| Crystal | Symmetry | Method | Valence-band spin-splitting energy [meV] | Valence-band spin-splitting constant [eV Å] | Spin-orbit-induced spin splitting in the conduction band [meV] | Spin-splitting coefficient α for conduction electrons [eV Å] |
|---|---|---|---|---|---|---|
| BaLu6Ge7O24 | P21/m | r2SCAN + SOC | 0.00 | 0.00 | 0.00 | 0.00 |